Cu on Ga in CHA-type silica with 1 Ge was studied in PBE-D4, where its energy released on binding CO equals 151 kJ/mol, its energy released on binding N₂ equals 72.3 kJ/mol, its energy released on binding CO₂ equals 41.3 kJ/mol and its limiting pore diameter equals 3.1 Å.